* Y2Ag2Mg3 (C2/m): r²SCAN density 4.748 g/cm^3, mean nearest-neighbour distance 2.846 angstrom, a-axis lattice constant 10.16 angstrom, lattice parameter b 4.643 angstrom, c-axis length 7.468 angstrom, cell angle beta (conventional cell) 112.1 °